{"compound": "monoclinic Pd8 Pt1 Sr3", "space_group": "No. 12", "system": "silver dopant on a palladium site (7-fold site), sublattice concentration 1/24", "method": "HSE06", "DOS near EF (about ±0.4 eV) [states/eV per atom]": 0.438}
{"compound": "cubic Pt2 Sc1 Y1", "space_group": "No. 225", "system": "niobium dopant on a scandium site, sublattice concentration 1/8", "method": "r2SCAN+rVV10", "ΔE_sub [eV]": 2.35}
{"compound": "tetragonal Fe1 Ir1 Pt6", "space_group": "No. 139", "system": "(100) face, film thickness 5.8 Å", "method": "HISS", "magnetization M [μ_B/atom]": 0.80}
{"compound": "Rb2CuTaSe4", "space_group": "Fddd", "system": "(010) surface, 6.9 Å film", "method": "HISS", "electron affinity [eV]": 2.13}